Calculated properties

* gas-phase reaction HfCp2Cl2 + SiH3OH → Hf(OSiH3)CpCl2 + CpH, second reactant: a molecular model of a lone silanol, in its smallest model; surface modeled: silica: r²SCAN-D4//ωB97X-D3(BJ) (remark: not checked against measurements) reaction enthalpy at 298 K -24.2 kJ/mol
* gas-phase oxidative addition Ru(C2H5)Cp(CO) + Si2H6 → Ru(C2H5)(SiH3)2Cp(CO): PBE0-D3(BJ)//ωB97X-D3(BJ) (remark: the same calculation in ωB97M-V missed its lab check on transition metals' reaction enthalpies; the bond is only partly broken in the product) reaction enthalpy at 298 K -116.9 kJ/mol
* gas-phase reaction Hf(NHEt)(NMe2)3 → HfH(NMe2)3 + HN=CHMe: ωB97M(2)//PBE0-D3(BJ) (remark: not checked against measurements) reaction enthalpy at 298 K 181.7 kJ/mol
* gas-phase reaction MoO2Br2 + SiCl(OSiH3)3 → MoO2BrCl + SiBr(OSiH3)3, second reactant: a molecular model of a chloride; surface modeled: silica: PBE0-D3(BJ)//ωB97X-D3(BJ) (remark: not checked against measurements) reaction enthalpy at 298 K 10.9 kJ/mol
* gas-phase reaction AlBr2Cl → AlBr2 + Cl: CCSD(T)//PBE0-D3(BJ) (remark: not checked against measurements) reaction enthalpy at 298 K 473.5 kJ/mol
* gas-phase reaction MoF3 → MoF2 + F: RPBE//PBE0-D3(BJ) reaction enthalpy at 298 K 528.5 kJ/mol
* gas-phase reaction TaEt5 + NH3 → TaEt4(NH2) + C2H6: CCSD(T)//PBE0-D3(BJ) (remark: not checked against measurements) reaction enthalpy at 298 K -112.2 kJ/mol
* gas-phase reaction SiHMe3 + NH3 → SiMe3(NH2) + H2: ωB97M(2)//PBE0-D3(BJ) reaction enthalpy at 298 K -44.3 kJ/mol
* the gas-phase reaction GaCl2(OtBu) → GaCl2(OH) + Me2C=CH2: r²SCAN-D4//PBE0-D3(BJ) (remark: not checked against measurements) reaction enthalpy at 298 K 63.9 kJ/mol
* gas-phase reaction BH2(NMe2) → BH + HNMe2: CCSD(T)//PBE0-D3(BJ) (remark: not checked against measurements) reaction enthalpy at 298 K 494.0 kJ/mol
* gas-phase reaction SiH3OC(CF3)(CHC(CF3)(O)) → SiH3OC(CF3)(CHCO) + CF3: RPBE//PBE0-D3(BJ) (remark: not checked against measurements) reaction enthalpy at 298 K 272.1 kJ/mol
* gas-phase reaction Al(C2H5)2(CH3O) → Al(C2H5)2 + CH3O: optB88-vdW//PBE0-D3(BJ) (remark: not checked against measurements) reaction enthalpy at 298 K 459.4 kJ/mol